Computed values

- gaseous VO2F⁺, doublet, cation of: fluorodioxovanadium: ωB97X-D3(BJ) maximum Hirshfeld spin population on a single O atom 0.92, Hirshfeld spin density on F -0.01
- gaseous PO2Br⁺, doublet, cation of: bromodioxophosphorus: ωB97X-D3(BJ) maximum Hirshfeld spin population on a single O atom 0.68, Hirshfeld spin density on Br 0.28